Formula & Space group & Case & Method & Remark & Result \\
\hline
the gas-phase reaction TaCl5(NH2Me) → TaCl5 + MeNH2 & - & - & r2SCAN-D4//PBE0-D3(BJ) & not checked against measurements & bond strength as the dissociation enthalpy at T = 298 K 123.6 kJ mol⁻¹ \\
amorphous InGaZnO$_{4}$ & - & O atom (of a hydroxyl; neighbours Ga at 2.02 Å (which has 6 O), In at 2.23 Å (5 O), In at 2.48 Å (5 O); H at 0.981 Å; 0.98 Å from the defect) at interstitial H (charge +1; as a hydroxyl; nearest metals In at 2.3 Å, Ga at 2.4 Å, In at 2.5 Å, Ga at 2.6 Å and Ga at 2.9 Å), spectral broadening 1 eV, measured ZnO peak used as the energy calibration standard & r2SCAN with half a core hole & such values missed their lab check; a learned potential made the glass & O K-edge onset energy (σ = 0.25 Mb) 533.42 eV; centre of gravity of the oxygen K-edge X-ray absorption spectrum over 528–548 eV 540.06 eV; O K-edge XAS peak position (1st of 3 peaks) 534.4 eV; absorption peak position E$_{peak}$ at the O K edge (peak 2 of 3) 537.0 eV; energy position of peak 3 of 3 in the O K-edge absorption spectrum 540.3 eV \\
NHN* → NH* + N* on W(110) & - & - & optB88-vdW//rev-vdW-DF2 & not checked against measurements & reaction energy for separately adsorbed reactants and products -2.33 eV \\
Ta dopant on the Hf site at the 180° (010) domain wall in orthorhombic Pca2_1 Hf$_{0.5}$Zr$_{0.5}$O$_{2}$ & - & tetragonal distortion in antiphase across a Pbca-like boundary, polar layers not offset, cation planes alternating along the c axis, net charge +1, defect at nonpolar parent coordinates (0, 0, 0), 53 Å² of boundary per defect, boundary motion with O traversing the cation plane & LDA on r2SCAN+rVV10 geometries & not checked against measurements & intrinsic domain-wall motion barrier (no defect) for the same wall area 0.766 eV \\
gas-phase reaction Hf(MeCp)2Me(OMe) + H2O → Hf(MeCp)Me(OH)(OMe) + MeCpH & - & - & ωB97M(2)//PBE0-D3(BJ) & not checked against measurements; the barrier from the reactants' complex may be much higher & one-step activation enthalpy at 298 K relative to the separated reactants 90.0 kJ mol⁻¹ \\
baddeleyite-type HfO$_{2}$ & - & point defect Zr$_{\mathrm{Hf}}$, charge -1, spin 1/2, about C1 symmetry, nucleus: Hf with 7 O at 2.06 to 2.25 Å, 3.41 Å from the atom with the most spin & HSE06 & hardly checked against measurements for such a metal; the orbital term is left out, and may be large; the isotropic part lacks core polarization & principal component of A(¹⁷⁷Hf) with the smallest absolute value 11.5 MHz; ¹⁷⁷Hf A-tensor eigenvalue of intermediate magnitude 13.4 MHz; ¹⁷⁷Hf A-tensor eigenvalue of largest magnitude 13.8 MHz \\
CH$_{2}$NH* → CHNH* + H* on Rh(111) & - & - & r2SCAN+rVV10//rev-vdW-DF2 & not checked against measurements; the slab's lower magnetic state isn't used & reaction energy for separately adsorbed reactants and products -0.35 eV \\
InGaZnO4 (R3m) with Sb on 25% of the In sites (3.1×10²¹ cm⁻³) & - & crystal with Ga and Zn in separate layers, periodic array of neutral dopants, at the undoped r2SCAN lattice, no spin-orbit coupling & HSE06 on r2SCAN geometries & not checked against measurements & calculated VBM-referenced mean energy of the in-gap impurity band (IB) 2.07 eV; calculated energy of the in-gap impurity band bottom with respect to the valence band edge 1.23 eV; calculated in-gap impurity band maximum above the valence band edge 2.36 eV; occupancy of the in-gap impurity band 100 %; Sb-projected weight of the in-gap impurity band 34 %; degree of localisation of the in-gap impurity band on the atoms neighbouring Sb 56 % \\
m-Hf$_{0.75}$Zr$_{0.25}$O$_{2}$ (space group P21/c) with uncompensated oxygen vacancies at 4.69% of oxygen sites & - & σ = 0, single SQS configuration, Hf$_{24}$Zr$_{8}$O$_{61}$ & PBEsol & not checked against measurements & minimum pseudocubic lattice parameter 5.095 Å; pseudocubic lattice parameter b$_{pc}$, with a$_{pc}$ ≤ b$_{pc}$ ≤ c$_{pc}$ 5.190 Å; longest cell edge in the pseudocubic setting 5.246 Å \\
gallium zinc oxide (amorphous, 1 Ga per 5 Zn) & - & Zn atom (bonded to 4 O; to 3 O without the defect; 3.09 Å from the defect) at interstitial H (charge -1; as a hydroxyl; nearest metals Zn at 2.5 Å, Zn at 2.5 Å, Zn at 2.6 Å, Zn at 2.6 Å and Zn at 3.1 Å) & HSE06 on r2SCAN geometries & such values missed their lab check; a learned potential made the glass; metals trap two of the electrons, and in HSE06 such forms are almost never as stable as charge +1; includes a lasting rearrangement of the glass & C_Q (e²qQ/h) of ⁶⁷Zn -19.9 MHz \\
dissociative ionization of gaseous ReO$_{3}$Cl into ReO$_{2}$Cl + O⁺ + 2 e⁻ by electron impact & - & - & ωB97M-V//ωB97X-D3(BJ) & not checked against measurements & thermodynamic threshold (T = 0 K) 19.46 eV \\
single HCl molecule on a suspended graphene membrane with a nanopore left by one missing six-membered ring and 6 oxygen atoms replacing the rim carbons & - & at its physisorption site & r2SCAN+rVV10 & - & centre-of-mass distance to the sheet's mid-plane 2.22 Å; centre-of-mass distance from the centre of the defect measured parallel to the sheet 0.07 Å; angle between the line from the molecule's Cl to its H and the normal that points away from the sheet 174 degrees; Bader charge of the molecule 0.01 e; closest H(molecule)···O(sheet) contact 2.82 Å; closest Cl(molecule)···O(sheet) contact 3.57 Å \\
dried amorphous SiO$_{2}$ surface exposing strained Si sites (free OH density 1.4 nm⁻²) & - & reaction PH2(tBu) → PH(tBu)* + H* (opening one of the surface's Si-O bonds; PH2(tBu) = (tert-butyl)phosphine), 1.45 nm² supercell & optB88-vdW//r2SCAN+rVV10 & not checked against measurements; one patch of a glass that a learned potential made; the slab has a lower form & E(adsorbed products) − E(separated reactants) -0.86 eV \\
cadmoselite (CdSe) & - & point defect N$_{\mathrm{i}}$ & r2SCAN+rVV10 with HSE06 band edges & a lower state may be missing; spin-orbit coupling matters here, and is left out & donor level (1+/0) above E$_{v}$ 0.88 eV; donor ionization energy (1+/0) 0.70 eV \\
beta-Si$_{3}$N$_{4}$ & - & Ge$_{\mathrm{Si}}$-H$_{\mathrm{i}}$, charge 0, spin 1/2, about Cs symmetry, nucleus: N with 3 Si at 1.74 Å, 3.61 Å from the atom with the most spin & PBEsol on HSE06 geometries & this charge is never the stable one & isotropic ¹⁴N hfcc 1.50 MHz; b(¹⁴N) in A∥ = a + 2b 0.97 MHz; quadrupolar coupling constant C$_{Q}$ for nitrogen-14 -2.16 MHz; local spin population from Voronoi analysis 0.026 electrons \\
tmm ligand loss from Ru(tmm)(CO)$_{2}$* to give Ru(CO)$_{2}$* and tmm* on Ru(10-11) & - & tmm: trimethylenemethane & rev-vdW-DF2 & this method puts whole depositions too far uphill & reaction energy for separately adsorbed reactants and products -0.46 eV \\
bare molybdenum(110) & - & reaction Ru(EtCp)2 → C14H17Ru* + H* (by C-H scission; Ru(EtCp)2 = bis(ethylcyclopentadienyl)ruthenium) at a full inhibitor layer of butylphosphonic acid (bound by BuPO3H2 → PC4H10O3* + ½ H2; 5.9 per nm²), less one molecule per cell,, 1.54 nm² supercell & optB88-vdW//r2SCAN+rVV10 & not checked against measurements; a structure isn't fully relaxed; from a constrained structure, not a true saddle; the reference layer relaxed to a lower form & ΔE$_{TS}$ (vs. separated reactants) 3.70 eV; reaction barrier from the adsorbed state 4.56 eV; inhibitor-induced shift in transition-state energy (inhibited minus uninhibited surface, each at its best site) 6.19 eV \\
yttrium-doped Hf$_{0.5}$Zr$_{0.5}$O$_{2}$ in the polar Pca2_1 phase, Y on 6.25% of cation sites with compensating V_O on 1.56% of O sites & - & epitaxially strained to the (111) plane of the polar phase at -2% biaxial strain, in its own lowest-energy orientation, single Hf$_{15}$Zr$_{15}$Y$_{2}$O$_{63}$ SQS & r2SCAN+rVV10 & - & average QTAIM atomic charge of Y 2.23 e; average QTAIM atomic charge of Hf 2.72 e; average QTAIM atomic charge of Zr 2.68 e; average QTAIM atomic charge of O -1.36 e \\
Pca2₁ Hf$_{0.5}$Zr$_{0.5}$O$_{2}$ with 6.25% Ga on cation sites and 3.12% F on anion sites & - & σ = 0, single SQS configuration, Hf$_{15}$Zr$_{15}$Ga$_{2}$O$_{62}$F$_{2}$ & r2SCAN+rVV10 & not checked against measurements & Hill average of the bulk modulus, K$_{H}$ 202 GPa; Hill-averaged shear modulus 103 GPa \\
extra Cl atom on the surface of free-standing pentagonal monolayer PdS$_{2}$ & - & - & HSE06 & - & equilibrium charge state at midgap 0.00 e; q$_{max}$ (stable charge states) 1 e; lowest stable charge state -1 e \\
(001) face of silicon (2×1 structure, rest of the surface covered with H) & - & band of the umbrella of SiH3 bonded to Ge (mixed with the umbrella of SiH3 bonded to Si; one mode per cell) at the reacting site after the step Si2H6(g) → SiH3* + SiH3* (at neighbouring atoms of two dimers in one row (bare Si and bare Ge)), cell area 2.4 nm² & rev-vdW-DF2 & not checked against measurements; the product may have lower forms & infrared intensity I$_{⊥}$ (per cell, field perpendicular to the surface plane) 21 km/mol \\
Cr–Ag pair (neutral atoms, isolated) & - & lowest electronic state found, relative to the separated-atom limit & scalar-relativistic Hartree-Fock & not checked against measurements & E$_{int}$ at R = 1.2 Å 59.24 eV; E$_{int}$ at R = 1.3 Å 40.43 eV; E$_{int}$ at R = 1.4 Å 27.22 eV; E$_{int}$ at R = 1.5 Å 18.53 eV; E$_{int}$ at R = 1.6 Å 12.78 eV; E$_{int}$ at R = 1.8 Å 5.987 eV \\
Li13Sn5 & P-3m1 & r2SCAN structure & HSE06 & - & areal ballistic conductance for transport normal to the (0001) plane 0.208 ×10¹⁵ S/m²; areal ballistic conductance for transport normal to the (10-10) plane 0.332 ×10¹⁵ S/m²; areal ballistic conductance for transport normal to the (11-20) plane 0.328 ×10¹⁵ S/m²; areal ballistic conductance for transport normal to the (10-11) plane 0.323 ×10¹⁵ S/m² \\
reaction Si(CH3)(N(C(CH3)(NCH3))(CH3))* → Me-amd* + SiCH3* on Ni(111) & - & Me-amd: N,N'-dimethylacetamidinate & harmonic transition-state theory on RPBE//rev-vdW-DF2 & - & log10 of the forward rate constant in s⁻¹ at 200 °C 10.9; log10 of the forward rate constant in s⁻¹ at 300 °C 11.2; log10 of the forward rate constant in s⁻¹ at 400 °C 11.5; base-10 logarithm of the per-site reverse rate constant in s⁻¹ at 300 °C and unit coverages 8.3 \\
gaseous HfHCl3 & - & name: trichlorohydridohafnium & ωB97M-V//ωB97X-D3(BJ) & - & contribution of hafnium 5d atomic orbitals to the molecular orbital holding the excess electron in the relaxed anion 69 %; contribution of hafnium 6s atomic orbitals to the molecular orbital holding the excess electron in the relaxed anion 15 %; contribution of chlorine 3p atomic orbitals to the molecular orbital holding the excess electron in the relaxed anion 7 %; excess-electron orbital weight outside the occupied free-atom shells (relaxed anion) 9 %; RMS orbital radius of the additional electron in the relaxed negative ion 1.7 Å \\
CoP$_{3}$ & Im-3, no. 204 & - & rev-vdW-DF2 & - & shortest cobalt-phosphorus distance 2.219 Å; minimum P-P distance 2.256 Å \\
a-ZrO$_{2}$ & - & reaction Zr-O + NH3 → Zr-NH2 + H-O of one molecule with one Zr-O bond, one bond selected for low E$_{TS}$, r = 2.02 Å, CN(attacked Zr) = 6 O, CN(leaving O) = 3 Zr, θ(Zr–O–Zr) = 130° and 132° relative to the bond & r2SCAN on r2SCAN+rVV10 geometries & the same calculation in r2SCAN+rVV10 missed its lab check on reaction energies; a learned potential made the glass; other bonds change too; the search is unsure in glasses with a metal; the attacked bond doesn't fully break & energy of the product minus that of the free molecule plus the empty glass 0.68 eV \\
Cu(100) with 3.9×10¹⁴ I/cm² on its terrace & - & etch step *CuI + *I → CuI2(g) (the Cu is an adatom, and takes I from the terrace), 1.01 nm² surface cell & rev-vdW-DF2//r2SCAN+rVV10 & not checked against measurements; its electronic state is in doubt; the open-shell product is less sure & largest cumulative energy rise from any state to a later one on the reaction and desorption pathway 3.26 eV \\
the gas-phase ion-pair formation e⁻ + Te(vinyl)Cl → Te(vinyl)⁺ + Cl⁻ + e⁻ & - & - & B2GP-PLYP-D3(BJ)//ωB97X-D3(BJ) & not checked against measurements & thermodynamic threshold (T = 0 K) 7.24 eV \\
rutile TiO2 with 1 Al for Ti and 1 Ta for Ti in 8 formula units & - & lowest arrangement found, (101) film clamped to the lattice of IrO2, space group P1, the ideal rutile cell's axes & PBEsol & not checked against measurements; for one orientation of the dopants; undoped rutile TiO2 comes out much too soft; includes local shifts around the defects & average polar displacement of Ti along a 0.024 Å; average Ti polar off-centering along b 0.022 Å; mean Ti polar displacement along the c axis 0.036 Å; ionic dipole moment per unit volume from formal charges 7.7 μC cm⁻² \\
Σ3 (110)/(114)[1-10] ATGB in fcc Ag & - & - & PBEsol & the same calculation in r2SCAN missed its lab check & σ$_{GB}$ (grain boundary energy) 0.329 J/m² \\
Pt$_{2}$Al$_{3}$ & P-3m1, no. 164 & point defect Pt$_{\mathrm{Al}}$, Wyckoff multiplicity 2, site symmetry 3m. & r2SCAN + dilute-defect thermodynamics with r2SCAN vibrations & not checked against measurements & log₁₀ of the thermal-equilibrium defect concentration per lattice site at 400 °C at exact stoichiometry -19.1; log10 of the equilibrium defect concentration per lattice site at 400 °C with 0.2 at.% excess Al -29.8; log10 of the equilibrium defect concentration per lattice site at 400 °C with 0.2 at.% excess Pt -5.3 \\